Computed values

compound, space group, theory, atomic volume [Å3/atom]
LaAgAu2, I4/mmm, PET-OMat-S (machine-learned potential), 23.0